Computed values

CsRbH2Br3Cl (C2)
functional: HSE
nearest-neighbor distance averaged over Cl atoms: 1.400 Å
nearest-neighbor distance averaged over Br atoms: 1.774 Å